DFT results

We ran DFT-PBEsol on Ga4NP3 [P3m1] (uniaxial [1-100] strain of +2%) and found that its strain energy is 2.572 meV atom⁻¹ and its uniaxial stress (tension positive) is 2.347 GPa.

When zinc-blende InSb [F-43m] (under biaxial strain of +1.6% in the (110) plane, other dimensions fixed) is calculated with TPSS, the strain energy is 3.915 meV atom⁻¹ and the average in-plane stress (σxx + σyy)/2 (tensile > 0) is 1.365 GPa.

We ran WC on CdAs2 [I4_122] (under biaxial strain of +1% in the (110) plane) and found that its strain energy is 1.653 meV atom⁻¹ and its average in-plane stress (σxx + σyy)/2 (tensile > 0) is 1.007 GPa.

We ran DFT-r2SCAN on CdHg3Zn3Te7 [R3m] (under biaxial strain of +2.4% in the (0001) plane, other dimensions fixed) and found that its strain energy is 10.69 meV atom⁻¹ and its average in-plane stress (σxx + σyy)/2 (tensile > 0) is 2.139 GPa.